Calculated properties

With PET-OMAD-S (machine-learned potential), we obtain for Ag6 In1 Si1 (space group P4/mmm) a ΔEf of 0.0 eV/atom.

With AM05, we obtain for Mo1 Nb1 P4 Ta2 (space group P3m1) (+3% biaxial strain parallel to (0001)) a cell volume per atom of 16 Å^3/atom.

With SCAN, we obtain for Sc2 Se2 Te1 (space group R3m) (remark: doubtful: it includes the strain energy of another functional's geometry) a ΔEf of -1.7 eV/atom.

Calculations on L12 AlFe3 (space group Pm-3m) with GGA-PBE (remark: without LO-TO splitting) yield an ω_max(Γ) of 352 cm^-1.

Calculations on Mn2 Zr1 (space group Fd3̄m) (same cell size and shape as ZrV₂) with AM05 yield a net magnetization of 0.7 Bohr magnetons per atom.

With GGA-PBE, we obtain for a 2D form of gallium selenide (GaSe) (uniaxial ΔL/L0 = -1.5% along the in-plane direction orthogonal to a shortest lattice vector) (remark: without LO-TO splitting) an ω_max(Γ) of 296 cm^-1.

With GGA-PBEsol, we obtain for a 2D form of vanadium disulfide (VS₂) (remark: doubtful) a net magnetization of 0.0 Bohr magnetons per atom.

Calculations on ZnO (space group R-3m) (on the lattice of NiO) with PET-OMat-S (machine-learned potential) yield a max. Γ phonon freq. (computed cell) of 528.4 cm^-1.

With r²SCAN+rVV10, we obtain for Nb1 Ni1 S4 (space group P6̄m2) a DOS near EF (about ±0.2 eV) of 0.509 states/eV per atom.

Calculations on C2 Pb1 Si1 (space group R3m) with GGA-PBEsol yield a lowest zone-center optical phonon frequency (negative if imaginary) of 137.1 cm^-1.

With LDA (VWN), we obtain for a sheet of SnPtS4 a theoretical lowest direct bandgap of 1.676 eV.

With Tersoff (force field), we obtain for GeSi5 (space group C2/m) (+2% uniaxial strain along [010]) a total energy per atom referenced to zero strain of 3.592 meV/atom and a σ_uniaxial (tensile > 0) of 2.834 GPa.

With GGA-PBEsol, we obtain for vanadium dioxide (VO₂) (space group I4/mmm) (uniaxial strain ∥ [001]: +3%) a DOS near EF (about ±0.4 eV) of 0.477 states/eV per atom, a spin polarisation near the Fermi level of 55.10 %, a largest local spin magnetic moment μ_spin of 0.715 μ_B, a total energy per atom referenced to zero strain of 2.980 meV/atom and a σ_uniaxial (tensile > 0) of 1.465 GPa.

Calculations on Ni1 Si4 Ti3 (space group Pm) (-4.5% biaxial strain parallel to (100)) with GGA-PBEsol yield a largest Si–ligand distance in the first coordination shell of 3.031 Å and an out-of-plane strain normal to (100) of 3.520 %.

With GGA-PBE, we obtain for half-Heusler YPdBi (space group F-43m) (+2% uniaxial strain along [110]) a cell volume per atom of 26 Å^3/atom.

Calculations on Ba1 Hf2 O6 Sr1 (space group P4/mmm) (+4.5% shear deformation between [110] and [001]) with GLLB-SC (remark: doubtful) yield a hole effective mass mh* harmonically averaged over directions of 1.590 m₀.

Calculations on Ruddlesden-Popper Ba₂ZrO₄ (space group I4/mmm) with GGA-PBE yield an elastic stiffness c33 of 181.4 GPa and an elastic stiffness c44 of 45.69 GPa.

Calculations on Pb2TiSnO6 (space group Pmm2) (at 2 GPa) with GGA-PBEsol yield an average electron effective mass of 0.60 m₀.

With PBE+D3(BJ), we obtain for As1 B4 N3 (space group P6̄m2) a ΔEf of 0.2 eV/atom.

Calculations on Ge3 Hf3 N16 Si6 (space group P1) with HSE06@PBE yield a theoretical band gap of 4.3 eV.

Calculations on La1 P3 W1 (space group R3̄c) with GGA-PBEsol yield a theoretical band gap of 0.0 eV.

With PET-MAD-S 1.6 (machine-learned potential), we obtain for Al3 Ga1 O6 (space group R3) a cell volume per atom of 9 Å^3/atom.

With PET-OMat-S (machine-learned potential), we obtain for C6 Si5 Sn1 (space group R3) (uniaxial strain ∥ [11̄00]: -1.5%) a total energy per atom referenced to zero strain of 3.218 meV/atom and a σ_uniaxial (tensile > 0) of -6.149 GPa.

With MACE-MPA-0 (machine-learned potential), we obtain for S6 Sn1 Ta3 (space group P6₃/mcm) a cell volume per atom of 22 Å^3/atom.